- SrCaRuH6 [F-43m]: WC bulk elastic modulus 55 GPa